Computed values

A Co_V center in kagome-staircase Ni₃V₂O₈ (1 out of 4) was studied in r2SCAN, where its net spin moment of the cell equals 16 μB and its largest spin moment on one atom equals 2.861 μB.